{"compound": "bixbyite In₂O₃", "space_group": "Ia3̄, no. 206", "system": "complex formed by an O interstitial and Zr incorporated on the In sublattice (Oᵢ–Zr_In), charge 0, spin 1/2, on the In site with 6 O at a mean 2.19 Å, about C1 symmetry, nucleus: In with 6 O at 2.10 to 2.23 Å, 2.1 Å from the atom with the most spin", "method": "HSE06", "remark": "this charge is never the stable one; the isotropic part lacks core polarization", "isotropic ¹¹⁵In hyperfine coupling a [MHz]": -67.4, "axial ¹¹⁵In hyperfine coupling b (A∥ = a + 2b) [MHz]": -1.79}